DFT results

1. tetragonal NaAgAu$_2$F$_8$ (I422): DFT (PBEsol) electron band mass 1.78 m_e
2. monoclinic TaNbAl$_6$ (C2/m), Fe dopant on an Al site (Fe$_{\mathrm{Al}}$) (next to 8 Al, 2 Nb and 2 Ta), 1/18 substitution: DFT (PBE) density of electronic states g(E) within roughly 0.4 eV on either side of the Fermi level 0.315 states/eV per atom, degree of spin polarisation around E$_F$ -19.94 %, total magnetic moment per cell 3.658 μB, largest local magnetic moment (spin contribution) 2.854 μB
3. orthorhombic ZrTi$_2$N$_3$ (Immm), (010) surface plane, 8.8 Å thick film: rev-vdW-DF2 work function 2.95 eV
4. orthorhombic TaNbP$_2$ (Imm2): r2SCAN meta-GGA a-axis lattice constant 3.324 angstrom, lattice parameter b 3.336 angstrom, unit-cell edge length c 11.43 angstrom, D$_{calc}$ 8.800 g/cm3, mean distance to the closest neighbouring atom 2.531 angstrom, minimum interatomic distance 2.529 angstrom
5. tetragonal SrPd$_2$Ge$_2$ (I4/mmm), (100) surface plane, 4.4 Å thick film: r2SCAN meta-GGA density of electronic states g(E) within roughly 0.2 eV on either side of the Fermi level 0.668 states/eV per atom
6. YInGa2Al4O12 (R3): DFT (PBE) volume per atom 10.4 A^3/atom
7. InGaAl2P4 (P3m1), neutral phosphorus on the indium site (P_{In}), 32 atoms/cell: DFT (PBEsol) average outward relaxation of the first-neighbor shell around the defect -0.083 angstrom, displacement d$_{max}$ of the most displaced host atom 0.140 angstrom
8. hexagonal SrAlGe (P-6m2), (11-20) surface plane, 8.7 Å thick film: PET-MAD-S 1.6 (machine-learned potential) surface energy σ 0.92 J m-2
9. Nb2CoCuSn2 (P3m1), (11-20) surface, 6.5 Å film: DFT (PBEsol) density of electronic states g(E) within roughly 0.2 eV on either side of the Fermi level 0.795 states/eV per atom
10. Na2PdH4 (I4/mmm): DFT (PBEsol) average electronic part of the relative permittivity 3.662, zero-frequency electronic refractive index (directional average) 1.914, birefringence (n$_e$ − n$_o$) -0.028
11. tetragonal Zr$_4$AuP (P4/mcc): DFT (PBEsol) a-axis lattice constant 6.553 angstrom, unit-cell edge length c 5.348 angstrom, D$_{calc}$ 8.574 g/cm3, mean distance to the closest neighbouring atom 2.713 angstrom, minimum interatomic distance 2.674 angstrom
12. monoclinic Mn$_2$BiSbSe$_4$I$_2$ (Cm): DFT (PBE) m$_h$* (harmonic average over directions) 0.987 m_e, largest local magnetic moment (spin contribution) 4.165 μB
13. rock-salt InSe (Fm-3m), Cd substituting for In, 1 in 16: DFT (PBE) a-axis lattice constant 5.906 angstrom, average distance from the dopant site to its 6 nearest neighbors 2.897 angstrom, ΔV$_{atom}$/V$_{atom}$ -0.726 %
14. rock-salt HfC (Fm-3m): PET-OMat-S (machine-learned potential) volume per atom 12.5 A^3/atom
15. trigonal In$_3$Ga$_3$As$_5$Sb (P3m1): r²SCAN+D4 theoretical occupied-unoccupied gap 0.000 eV
16. ThCr2Si2-type SrCo2P2 (I4/mmm), (101) surface, 3.5 Å film: DFT (PBEsol) (remark: doubtful) density of electronic states g(E) within roughly 0.2 eV on either side of the Fermi level 0.709 states/eV per atom, degree of spin polarisation around E$_F$ -43.46 %
17. LaYO3 (R32), (10-10) surface, 5.2 Å film: r²SCAN+D3(BJ)-ATM EA 1.50 eV
18. rhombohedral Hg$_2$STe (R3m), (11-20) surface plane, 6.6 Å thick film: DFT (PBE) (remark: doubtful: it includes the strain energy of another functional's geometry) surface energy σ 0.09 J m-2
19. Co2NiAg (P3m1): PET-OMat-S (machine-learned potential) bulk modulus B$_0$ 155 GPa
20. trigonal Sc$_2$VN$_3$ (P-3m1): PET-OMat-S (machine-learned potential) polycrystalline shear modulus in the Voigt-Reuss-Hill approximation 166.1 GPa, modulus of elasticity (Hill average) 396.7 GPa, second-order elastic constant C$_{11}$ 426.9 GPa, second-order elastic constant C$_{12}$ 109.6 GPa, second-order elastic constant C$_{13}$ 103.9 GPa, second-order elastic constant C$_{33}$ 456.2 GPa
21. B2 RuSi, P dopant on a Si site (P$_{\mathrm{Si}}$), 1/16 substitution: DFT (PBEsol) density of electronic states g(E) within roughly 0.4 eV on either side of the Fermi level 0.186 states/eV per atom
22. orthorhombic VW$_2$NbS$_8$ (Pmm2): HSE06 hybrid DFT largest local magnetic moment (spin contribution) 1.218 μB
23. monoclinic Pb$_5$S$_4$Se (C2/m), (100) surface plane, 6.2 Å thick film: DFT (PBE) surface energy σ 0.41 J m-2
24. GaAlB2N4 (P3m1), (11-20) surface, 7.2 Å film: HSE06@PBE valence band maximum below the vacuum level 5.92 eV